First-principles data

1. MgZrNiZn3 (R3m): DFT-r2SCAN shear modulus μ 45.1 GPa, Young's modulus E 119 GPa
2. 2H-CuAlO2 (P63/mmc): r2SCAN+U+rVV10 shear modulus μ 89 GPa, Young's modulus E 231 GPa
3. LaZnGeO (P4/nmm): DFT-r2SCAN shear modulus μ 35 GPa, Young's modulus E 90 GPa
4. PdCu5Ga2 (P-4m2): DFT-r2SCAN shear modulus μ 42 GPa, Young's modulus E 115 GPa
5. DySnSbO6 (P312): DFT-r2SCAN shear modulus μ 78 GPa, Young's modulus E 201 GPa
6. Fe2Al3 (I4/mmm): DFT-r2SCAN shear modulus μ 101 GPa, Young's modulus E 239 GPa
7. Sc2Ti3Ge4 (Pnma): DFT-r2SCAN shear modulus μ 76 GPa, Young's modulus E 187 GPa
8. ZrOsP (Pnma): DFT-r2SCAN shear modulus μ 124 GPa, Young's modulus E 317 GPa